Computed values

The (11-20) surface of Bi2TeSe (R-3m) (9.4 Å film) was studied in PBEsol, where its average nearest-neighbor distance equals 2.892 Å, its film thickness t from the outermost nuclear positions equals 7.072 Å and its smallest interatomic separation equals 2.777 Å.

Within HSE06@PBE, wurtzite AlN (P6₃mc) is found to have a computed lowest direct band-gap energy E_dir of 5.391 eV. When it is measured, the band gap is 6.3 eV (wurtzite, 298 K).

A neutral Si vacancy (4-fold site) in Si2CGe (Pmn21) (32-atom cell, from the pure elements) was studied in PBE, where its E_form equals -0.87 eV.

Within r2SCAN+D3(BJ), Ta replacing Mo (TaMo) in ordered W₀.₅Mo₀.₅S₁.₅Se₀.₅ (P3m1) (1 of 4 replaced) is found to have a substitution energy of -0.77 eV.

Within rev-vdW-DF2, the CoCuAl₂ (110) surface (P4/mmm) (8.0 Å slab) is found to have a DOS within ~0.2 eV of E_F of 0.539 states/eV per atom, a DOS spin polarization near E_F of -2.74 % and a maximum atom-resolved spin moment of 0.164 μB.

CdI2-type HfS₂ was studied in PET-OMAD-S+D3(BJ) (machine-learned potential), where its ΔH_f equals -1.72 eV atom⁻¹.

ordered Ta₀.₅Nb₀.₅C (P4/mmm) was studied in PBEsol, where its bulk modulus K equals 334 GPa.

Within SCAN, the alpha-cristobalite GeO₂ (001) surface (5.5 Å slab) (remark: doubtful: it includes the strain energy of another functional's geometry) is found to have a surface energy per unit area of 1.67 J m-2.